Simulation summary

formula, case, theory, remark, molecular adsorption energy (negative if bound) [eV]
a-SiO2 with a surface OH coverage of 4.1 per nm², "RuO4 adsorbed, 1.45 nm² cell", optB88-vdW//r2SCAN+rVV10, not checked against measurements; one patch of a glass that a learned potential made; the slab has a lower form, -0.70